Computed values

Q: What does r2SCAN+rVV10 give for monoclinic K4Pb2S2TeSe (space group No. 6) (remark: doubtful: it includes the strain energy of another functional's geometry)?
A: The energy of mixing from K2PbSSe and K2PbSTe in the P21/m structure is 2.723 meV/atom.